First-principles data

crystal; space group; system; method; remark; result
hafnon (HfSiO4); -; complex of a F-on-O substitution and a vacancy on the O sublattice, charge +3, atom: Hf with 7 O at 2.08 to 2.28 Å and 1 F at 2.20 Å, 2.2 Å from the defect; r²SCAN ΔSCF; "such values missed their lab check, which had only other elements; the frozen core may make Hf's shifts 10 to 20% too large"; "core-level Hf 4f binding-energy shift (relative to the perfect crystal) 0.89 eV; initial-state part of the Hf 4f shift (relative to the perfect crystal) 0.82 eV; final-state (screening) part of the Hf 4f shift (relative to the perfect crystal) 0.07 eV"
4H-SiC; -; complex of a S-on-C substitution and a vacancy on the C sublattice, 4H polytype, charge +1, spin 1/2, on the hexagonal site of C and the quasi-cubic site of C, about Cs symmetry, nucleus: Si with 3 C at 1.88 to 1.91 Å, with the most spin, mean of 2 alike; DFT-HSE06; the isotropic part lacks core polarization; "principal ²⁹Si hyperfine value (smallest in size) -192 MHz; principal ²⁹Si hyperfine value (middle in size) -195 MHz; principal ²⁹Si hyperfine value (largest in size) -281 MHz"
AlTi; P4/mmm; isolated [110] nanowire with a diameter of 1.71 nm, made, indexed to the four-atom unit cell, 40 atoms per translational repeat, i.e. Al20Ti20; DFT-r2SCAN; -; "share of the bulk's bonds lost in the ideal cut (bonds of up to 3.37 Å) 15 %; share of undercoordinated atoms in the ideal cut 48 %"
monoclinic Ga2O3; -; complex of a Fe-on-Ga substitution and H at an interstitial site, charge 0, spin 2, on the Ga site with 6 O at a mean 2.00 Å, about C1 symmetry, nucleus: Fe with 6 O at 1.99 to 2.30 Å, part of the defect and with the most spin; DFT-HSE06; -; "net spin on the atom (in its Voronoi cell) 3.705 electrons; net s spin on the atom (in its PAW sphere) 0.018 electrons; net p spin on the atom (in its PAW sphere) 0.017 electrons; net d spin on the atom (in its PAW sphere) 3.636 electrons"
cubic zinc-blende AlN with 8.33% of the cations substituted by B and 8.33% by Gd; -; zero pressure, one Al40B4Gd4N48 SQS; DFT (LDA); not checked against measurements; lattice constant a 4.356 Å
InAl3As4; P-43m; Au on In's site, an ordered alloy; G0W0 from r²SCAN + r²SCAN relaxation energies; "spin-orbit coupling matters here, and is left out; less sure for a partly filled d or f shell; not converged with the cell's size; not checked against measurements"; transition level above valence band (-1/-2) 1.23 eV
bare InP(110); -; "etch step *In + *PH2 + HF(g) → *In-F + PH3(g) (HF turning PH2 into PH3; once the site has reacted with 2 HF), 1.47 nm² cell"; rev-vdW-DF2//r²SCAN+rVV10; not checked against measurements; "adsorption energy before reaction (negative if bound) -0.61 eV; reaction energy (from the separated reactants to the separated products) 0.40 eV; reaction energy (from the separated reactants to the adsorbed products, before desorption) -0.66 eV"
a rearranged form of hydroxylated tetragonal SrTiO3(001), SrO-ended, with OH that bridge two Sr and lattice OH, after replacing 6.6 OH per nm² by Cl; -; 1.21 nm² cell; r²SCAN+rVV10; a rebuilt layer, which a real surface needn't reach; number of broken back bonds in the cell 7
cubic ZnS; -; N-on-S substitution; DFT-HSE06; "a charge may not be stable; a lower state may be missing; a further charge may be stable; not checked against measurements"; highest stable charge 2 e
Si dangling bond back-bonded to two Si atoms and one O atom near the interface of the HfO2/nitrided SiO2/Si(001) stack; -; 0.4 Å into the Si from interface 1, the upper (001) face of Si against SiO2, total charge 0, reaction: Si• + H2 → Si-H + H; DFT-HSE06; "one path at one site in one model; this method missed its lab check"; reaction energy from separated reactants to separated products 0.90 eV
B4 ZnO; -; complex of a Cu-on-Zn substitution and a Na-on-Zn substitution, charge 0, spin 1, about Cs symmetry, nucleus: Zn with 4 O at 1.95 to 2.04 Å, 3.23 Å from the atom with the most spin, mean of 2 alike; r²SCAN on HSE06 geometries; the isotropic part lacks core polarization; "isotropic ⁶⁷Zn hyperfine coupling a -4.16 MHz; axial ⁶⁷Zn hyperfine coupling b (A∥ = a + 2b) -0.69 MHz"
SiH4* dissociating to SiH3* + H* on Co/Si-terminated CoSi(100) at 2.6 acac/nm²; -; 1.56 nm² cell, acac: acetylacetonate; rev-vdW-DF2; not checked against measurements; reaction energy (each species adsorbed separately) 0.24 eV
W(NtBu)2(NMe2)2 adsorbed on bare rutile TiO2(110); -; molecular adsorbate, areal density 0.65 nm⁻²; r²SCAN+rVV10; "partly dissociated, with a bond stretched by over 18%; at best metastable, as a reacted form is lower in r2SCAN+rVV10"; "shortest bond from adsorbate W to surface O 2.10 Å; shortest bond from adsorbate N to surface Ti 2.06 Å; largest change in W-N bond length on adsorption 0.494 Å; largest change in C-N bond length on adsorption 0.031 Å; largest change in C-H bond length on adsorption -0.012 Å"
pristine TiN (100) facet; -; "N atom (in C12H29N3Ta; bonded to 2 C and Ta, and to Ti of the surface) of the adsorbed product of the step Ta(NtBu)(NEt2)3 → Ta(NtBu)(NEt2)2* + NEt2*, coverage 0.86 × 10¹⁴ cm⁻²"; RPBE ΔSCF on r²SCAN+rVV10 geometries; "its lab check passed, but had no case like this; the product may have lower forms; the hole is probably overscreened in this small cell"; "core-level N 1s binding energy (from the Fermi level, calibrated to one measured line) 399.15 eV; core-level N 1s binding-energy shift (relative to the substrate's own line) 1.93 eV"
WN; Pm-3m; one B atom captured by the N monovacancy, B coordinated by 6 W; DFT-r2SCAN; -; "Bader charge of B -1.05 e; Bader volume of B 8.4 Å³"
α-cristobalite SiO2(101) with 4.9 single silanols per nm²; -; "band of the bend of OH bonded to Si (mixed with the C-C stretch of CH3 bonded to C; rock of CH3 bonded to C; 2 modes per cell) at the reacting site after the step O-SiMe3* + AlMe2(OiPr) → O-AlMe(OiPr)* + SiMe4 (earlier: SiMe3(NMe2) binds at O-H and loses NMe2 as HNMe2), 1.6 nm² cell"; DFT-PBEsol; "such values missed their lab check in r2SCAN+rVV10; the product may have lower forms"; harmonic wavenumber (intensity-weighted mean) 1146 cm-1